Within r²SCAN-D4//ωB97X-D3(BJ), the gas-phase dissociative ionization e⁻ + RhH(CO) → RhH⁺ + CO + 2 e⁻ (remark: not checked against measurements) is found to have a minimum energy thermochemically required for the reaction at 0 K of 11.08 eV.
the gas-phase ion-pair formation e⁻ + InMe2(StBu) → InMe(StBu)⁺ + CH3⁻ + e⁻ was studied in ωB97M-V//ωB97X-D3(BJ) (remark: not checked against measurements), where its minimum energy thermochemically required for the reaction at 0 K equals 8.72 eV.
Within B2GP-PLYP-D3(BJ)//ωB97X-D3(BJ), the gas-phase dissociative ionization e⁻ + InCl3(PH3) → InCl2(PH3) + Cl⁺ + 2 e⁻ (remark: not checked against measurements) is found to have a minimum energy thermochemically required for the reaction at 0 K of 16.78 eV.
the gas-phase ion-pair dissociation e⁻ + GeHF3 → GeHF2⁺ + F⁻ + e⁻ was studied in CCSD(T)//ωB97X-D3(BJ) (remark: not checked against measurements), where its minimum energy thermochemically required for the reaction at 0 K equals 11.17 eV.